DFT results

Within PBEsol0, the neutral O vacancy (V(O)) (site 2 of 5) in PbBAsO₅ (P3₁, No. 144) (24-atom cell) is found to have a calculated widest DOS gap near the Fermi level E_F of 4.744 eV and a calculated HOMO-LUMO gap of 4.744 eV. A P atom occupying a Zn lattice site (P(Zn)) in zincite (ZnO) (1 in 24) was studied in r2SCAN+rVV10, where its energy of substitution equals 2.6 eV. The neutral Ag vacancy (V(Ag)) (8-fold site) in In₄Ag₃Ba (P4/mmm, No. 123) (32-atom cell, from the pure elements) was studied in MACE-MPA-0 (machine-learned potential), where its ΔE_f equals 0.5 eV. Within HSE06, a (110) film of Yb2Si2O7 (about 11 Å thick, with S for the outermost O) (remark: 4f levels left out) is found to have a calculated bandgap of 5.1 eV.